Computed values

Task: estimate the HSE06 result for CsCl-type HgMg (cell and coordinates from the r²SCAN meta-GGA).
Answer: areal ballistic conductance for transport normal to the (001) plane 0.878 ×10¹⁵ S/m², areal ballistic conductance for transport normal to the (110) plane 0.939 ×10¹⁵ S/m² and areal ballistic conductance for transport normal to the (111) plane 0.980 ×10¹⁵ S/m²

Task: estimate the PBEsol result for beta-Pd<sub>3</sub>Nb (crystal structure from r2SCAN, cell edges c, a, b in order of increasing length).
Answer: areal ballistic conductance for transport normal to the (001) plane 0.260 ×10¹⁵ S/m², areal ballistic conductance for transport normal to the (100) plane 0.595 ×10¹⁵ S/m², areal ballistic conductance for transport normal to the (010) plane 0.203 ×10¹⁵ S/m², areal ballistic conductance for transport normal to the (110) plane 0.554 ×10¹⁵ S/m², areal ballistic conductance for transport normal to the (101) plane 0.437 ×10¹⁵ S/m² and areal ballistic conductance for transport normal to the (011) plane 0.259 ×10¹⁵ S/m²